DFT results

Formula	Case	Theory	Remark	E_onset (O K-edge, σ = 0.25 Mb) [eV]	Centre of gravity of the oxygen K-edge X-ray absorption spectrum over 528–548 eV [eV]	E_peak (O K-edge XAS, peak 1 of 3) [eV]	O K-edge photoabsorption peak location (no. 2 of 3) [eV]	Energy of the 3rd of 3 absorption maxima at the oxygen K edge [eV]
amorphous form of InGaZnO4	O atom (neighbours Ga at 1.88 Å (which has 4 O), Zn at 2.04 Å (4 O), In at 2.11 Å (5 O), Zn at 2.37 Å (4 O); 2.05 Å from the defect) at an O vacancy (charge +2; the missing O was bonded to 2 In and 2 Zn; nearest metals Zn at 2.1 Å, In at 2.3 Å, In at 2.4 Å, Zn at 2.6 Å and Ga at 3.2 Å), 1 eV broadening, energy scale calibrated to ZnO's measured peak	r²SCAN with half a core hole	such values missed their lab check; a learned potential made the glass	531.82	538.58	534.4	537.9	540.4